{"compound": "MoF₅ on the Si-terminated (110) surface of Mo₃Si precovered with 14.8 H/nm²", "system": "in-plane cell area 1.35 nm²", "method": "rev-vdW-DF2", "remark": "the layer rearranges into a higher form than its reference, and a lower one may exist; it may split as it lands", "d_min(Mo_ads-Mo_surf) [Å]": 2.49, "shortest Mo–Si bond length between adsorbate and surface [Å]": 2.93, "shortest F–Mo bond length between adsorbate and surface [Å]": 2.13, "shortest F–Si bond length between adsorbate and surface [Å]": 1.71, "r_max(Mo–F), adsorbate-internal bonds [Å]": 2.23}
{"compound": "MoO2Br2 adsorbed on Mo(321) precovered with 6.3 Br per nm²", "system": "1.11 nm² cell", "method": "rev-vdW-DF2", "remark": "the layer rearranges into a higher form than its reference, and a lower one may exist", "d_min(Mo_ads-Mo_surf) [Å]": 2.61, "shortest Br–Mo bond length between adsorbate and surface [Å]": 2.62, "shortest O–Mo bond length between adsorbate and surface [Å]": 1.98, "r_max(Mo–Br), adsorbate-internal bonds [Å]": 2.83, "r_max(Mo–O), adsorbate-internal bonds [Å]": 2.02}